Calculated properties

HSE06-D3(BJ)//r2SCAN+rVV10 run on otherwise bare In₀.₅Ga₀.₅P(110), reaction H* + H* → H2(g) (recombinative desorption) at two bonded surface atoms (Ga-H and P-H), 1.36 nm² cell (remark: not checked against measurements; one random arrangement of the alloy) finished: reaction energy including product desorption = 0.44 eV, surface reaction energy excluding product desorption = 0.33 eV, desorption energy E_des (gaseous product) = 0.11 eV
rev-vdW-DF2 run on Mo(PF₃)₄* → Mo(PF₃)₃* + PF₃* on Si-terminated tetragonal MoSi₂(112) (remark: this method puts whole depositions too far uphill; the surface itself rearranges) finished: surface reaction energy ΔE, each adsorbate in its own cell = -0.57 eV
rev-vdW-DF2 on r2SCAN+rVV10 geometries run on non-crystalline HfO₂, reaction Hf-O + H2O → Hf-OH + H-O of one molecule with one Hf-O bond, lowest found in a search over such bonds (remark: the same calculation in r2SCAN+rVV10 missed its lab check on reaction energies; a learned potential made the glass; the search is unsure in glasses with a metal; the attacked bond doesn't fully break) finished: net reaction energy E_rxn (reference: molecule in vacuum and empty glass matrix, negative values favorable) = -1.09 eV
r2SCAN on r2SCAN+rVV10 geometries run on borophosphosilicate glass with three B and two P to 14 Si (modelled as Si28B6P4O75), reaction Si-O + H2O → Si-OH + H-O of one molecule with one Si-O bond, at one 1.61 Å bond picked as typical, with the attacked Si bonded to 4 O, and the leaving O to 2 Si at an angle of 144° to the bond (remark: the same calculation in r2SCAN+rVV10 missed its lab check on reaction energies; the glass is a bond-switching model) finished: net reaction energy E_rxn (reference: molecule in vacuum and empty glass matrix, negative values favorable) = 0.67 eV
rev-vdW-DF2 run on opening of the surface-bound cyclo[BBB] ring into an adsorbed BBB chain on the (211) face of rhodium (remark: not checked against measurements; the surface itself rearranges) finished: surface reaction energy ΔE, each adsorbate in its own cell = -0.82 eV
HSE06-D3(BJ)//r2SCAN+rVV10 with a ωB97M-V cluster correction run on hydroxylated α-cristobalite SiO₂(101) (4.9 OH/nm², single silanols), etch step (*O)Si(CH3)3 + HF(g) + NH3(g) → *OH + NH3(g) + SiF(CH3)3(g) (HF breaking the last Si-O back bond, with NH3 as the proton's relay), 1.63 nm² cell (remark: not checked against measurements; other bonds change too) finished: ΔE (separated reactants → separated products) = 0.01 eV, energy of reaction from infinitely separated reactants to surface-bound products prior to desorption = -1.12 eV, energy change on desorption of both gaseous product molecules = 1.14 eV
rev-vdW-DF2//r2SCAN+rVV10 run on pristine Cu(111), reaction [C4H9O3P]H* + HfCp(NMe2)3 → [C4H9O3P]Hf(C5H5)(NMe2)2* + HNMe2 (HfCp(NMe2)3 = (cyclopentadienyl)tris(dimethylamido)hafnium) at a full inhibitor layer of butylphosphonic acid (bound by BuPO3H2 → PC4H10O3* + ½ H2; 5.4 per nm²), less one molecule per cell,, 1.48 nm² cell (remark: not checked against measurements; the reference layer relaxed to a lower form) finished: ΔE, separated reactants → adsorbed products = 1.50 eV
r2SCAN+rVV10//rev-vdW-DF2 run on elementary step NH₃* → NH₂* + H* over the silicon-terminated (021) facet of C49-phase TiSi₂ (axis convention a < c < b) (remark: not checked against measurements) finished: surface reaction energy ΔE, each adsorbate in its own cell = -1.22 eV
r2SCAN+rVV10 run on amorphous Si₃N₄ surface with 4.3 F/nm² and 4.3 NH/nm², etch step (*N)SiF3 + H(g) → *N• + SiHF3(g) (H• breaking the last Si-N back bond, from the Si side; once the site has reacted with 2 HF), at a site with one Si that starts bonded to F at 1.57, F at 1.58, F at 1.58 and N at 1.67 Å, whose 1.67 Å bond breaks, 1.16 nm² cell (remark: not checked against measurements; its edge-sharing tetrahedra may be unusually reactive; one patch of a glass that a learned potential made; one site of one small amorphous model; the surface is metastable, as it has a lower form) finished: ΔE (separated reactants → separated products) = 1.09 eV, energy of reaction from infinitely separated reactants to surface-bound products prior to desorption = 0.64 eV, desorption energy E_des of the volatile product = 0.45 eV
r2SCAN+rVV10 run on TiN(100) (clean surface), reaction MoO2Cl2 → MoO2Cl* + Cl* at a full inhibitor layer of pyridine (bound by pyridine → C5H4N* + ½ H2; 4.5 per nm²), 1.78 nm² cell (remark: not checked against measurements) finished: ΔE, separated reactants → adsorbed products = -1.96 eV
optB88-vdW//rev-vdW-DF2 run on Ti(CH₃)₂(ads) → Ti(CH₂)(CH₃)(ads) + H(ads) on Al-terminated Al₃Ti(110) (remark: this method puts whole depositions too far uphill) finished: surface reaction energy ΔE, each adsorbate in its own cell = 0.28 eV
optB88-vdW//rev-vdW-DF2 run on elementary step *AlCl → *Al + *Cl on Mo(110) (remark: this method puts whole depositions too far uphill) finished: surface reaction energy ΔE, each adsorbate in its own cell = -0.31 eV
optB88-vdW//rev-vdW-DF2 run on N₂(ads) → 2 N(ads) on Ir(111) with 13.6 preadsorbed F atoms per nm², 1.03 nm² cell (remark: not checked against measurements) finished: surface reaction energy ΔE, each adsorbate in its own cell = 2.85 eV
rev-vdW-DF2//r2SCAN+rVV10 run on pristine Ru(0001), reaction Ru(tmm)(CO)3 → C7H5O3Ru* + H* (by C-H scission; Ru(tmm)(CO)3 = tricarbonyl(trimethylenemethane)ruthenium) at a full inhibitor layer of 1,2,4-triazole (bound by triazole → C2H3N3*; 3.8 per nm²), less one molecule per cell,, 1.57 nm² cell (remark: not checked against measurements; the inhibitors move aside, over an unknown barrier) finished: ΔE, separated reactants → adsorbed products = -1.49 eV
optB88-vdW//r2SCAN+rVV10 run on pristine W(110), reaction MoCl5 → MoCl4* + Cl* at a full inhibitor layer of (dimethylamino)dimethyl(octyl)silane (bound by SiMe2(nOct)(NMe2) → SiC11H26N* + CH3*; 1.3 per nm²), less one molecule per cell,, 1.48 nm² cell (remark: not checked against measurements; other bonds change too; the inhibitors move aside, over an unknown barrier) finished: ΔE, separated reactants → adsorbed products = -6.47 eV
RPBE//rev-vdW-DF2 run on the reaction SiHCl* → SiCl* + H* on Ni/Si-terminated NiSi(111) (remark: not checked against measurements) finished: surface reaction energy ΔE, each adsorbate in its own cell = -0.76 eV